Computed values

Formula  Space group  System  Method  Remark  Isotropic ¹¹⁹Sn hyperfine coupling constant A_iso [MHz]  Anisotropic part (A∥ − a)/2 of the ¹¹⁹Sn hyperfine interaction [MHz]
rutile SnO2  #136  Pd replacing Sn (Pd_Sn), charge -1, spin 1/2, about C2h symmetry, nucleus: Sn with 6 O at 1.99 to 2.08 Å, 3.72 Å from the atom with the most spin, mean of 2 alike  r2SCAN on HSE06 geometries  rough, as it's sensitive to the k-mesh; the isotropic part lacks core polarization  -84.4  -5.60